monoclinic ZrO<sub>2</sub> (P2<sub>1</sub>/c, #14), H<sub>i</sub>, q = +1 / PBEsol / on-site force constant of H along the softest direction 2.0 eV/Å² / middle eigenvalue of the on-site force-constant matrix of H 2.7 eV/Å² / H self-force constant along the stiffest principal axis 37.6 eV/Å²
BN (F-43m), H on N's site, charge +2 / HSE06 (remark: from a small supercell, whose images affect the defect strongly; rough, as a distortion around the defect is nearly unstable) / on-site force constant of H along the softest direction 4.0 eV/Å² / middle eigenvalue of the on-site force-constant matrix of H 4.0 eV/Å² / H self-force constant along the stiffest principal axis 5.0 eV/Å²